First-principles data

At the HISS level, monoclinic Pt$_2$Ni$_8$Ga in C2/m, No. 12 shows a D(E) averaged from about 0.4 eV below to about 0.4 eV above E$_F$ of 0.263 states/eV per atom, a spin polarization near E$_F$ of -13.48 % and a highest spin magnetic moment among all atomic sites of 0.971 Bohr magnetons.
According to HSE06, a neutral Nb vacancy defect (site 3 of 3) in tetragonal ordered Ta$_{0.125}$Nb$_{0.875}$ in I4/mmm, No. 139 (32-atom cell) has a D(E) averaged from about 0.4 eV below to about 0.4 eV above E$_F$ of 1.139 states/eV per atom.
At the OFR2 level, tetragonal Zr$_3$PdZn$_2$ in P4/mmm, No. 123 shows a D(E) averaged from about 0.4 eV below to about 0.4 eV above E$_F$ of 0.786 states/eV per atom.
At the optPBE-vdW level, a Si atom occupying a Ga lattice site in tetragonal Y$_5$Cu$_4$Ga in P4/mmm, No. 123 (1 in 4) shows a D(E) averaged from about 0.4 eV below to about 0.4 eV above E$_F$ of 0.756 states/eV per atom.
At the HSE06 level, a Si atom occupying an Al lattice site in tetragonal Ni$_2$AlO$_4$ in I4$_1$/amd, No. 141 (1 in 4) (remark: doubtful: the run may have ended in a false, metastable or unconverged electronic or spin state) shows a D(E) averaged from about 0.4 eV below to about 0.4 eV above E$_F$ of 0.186 states/eV per atom and a highest spin magnetic moment among all atomic sites of 1.566 Bohr magnetons.
At the r²SCAN+D3(BJ) level, a Te atom occupying a Se lattice site (site 1 of 5) in monoclinic Ta$_2$W$_3$S$_5$Se$_5$ in Cm, No. 8 (1 in 15) shows a D(E) averaged from about 0.4 eV below to about 0.4 eV above E$_F$ of 0.227 states/eV per atom.
According to OFR2, a Fe atom occupying a Mo lattice site (next to 4 Se and 2 Te) in orthorhombic TaMoSe$_3$Te in Pmm2, No. 25 (25% Fe) has a D(E) averaged from about 0.4 eV below to about 0.4 eV above E$_F$ of 0.501 states/eV per atom.
According to r²SCAN+rVV10, trigonal HfZrTaS$_6$ in P312, No. 149 has a D(E) averaged from about 0.4 eV below to about 0.4 eV above E$_F$ of 0.393 states/eV per atom.
According to r2SCAN, a neutral C vacancy defect (next to 6 V) in trigonal V$_3$MnGa$_2$C$_2$ in P3m1, No. 156 (32-atom cell) has a D(E) averaged from about 0.4 eV below to about 0.4 eV above E$_F$ of 0.533 states/eV per atom, a spin polarization near E$_F$ of -10.21 % and a highest spin magnetic moment among all atomic sites of 2.758 Bohr magnetons.
At the r²SCAN+SOC level, the neutral H interstitial in tetragonal YSc$_2$InN in P4/mmm, No. 123 (30-atom cell) shows a D(E) averaged from about 0.4 eV below to about 0.4 eV above E$_F$ of 0.445 states/eV per atom.
According to SG4, MgY3Pd4 in P4/mmm has a D(E) averaged from about 0.4 eV below to about 0.4 eV above E$_F$ of 0.527 states/eV per atom.
At the PBEsol level, a neutral Pd-on-Li antisite (next to 4 Li and 4 Pd) in Li2PdSb in F-43m (32-atom cell) shows a D(E) averaged from about 0.4 eV below to about 0.4 eV above E$_F$ of 0.325 states/eV per atom.
At the HISS level, ZrTi3C2 in P-3m1 shows a D(E) averaged from about 0.4 eV below to about 0.4 eV above E$_F$ of 0.491 states/eV per atom.
At the r2SCAN level, O substituting for F (site 1 of 3) in K3ZnF6 in P-1 (1 in 18) shows a D(E) averaged from about 0.4 eV below to about 0.4 eV above E$_F$ of 0.495 states/eV per atom.
According to r2SCAN, a Ti atom occupying a Zr lattice site in tetragonal ZrTaV$_2$Ge$_2$ in P4mm, No. 99 (1 in 4) has a D(E) averaged from about 0.4 eV below to about 0.4 eV above E$_F$ of 0.454 states/eV per atom.
At the HSE06 level, an Al atom occupying a Sn lattice site (site 2 of 3) in rhombohedral Sn$_3$Ge$_{11}$ in R3m, No. 160 (1 in 9) shows a D(E) averaged from about 0.4 eV below to about 0.4 eV above E$_F$ of 0.087 states/eV per atom.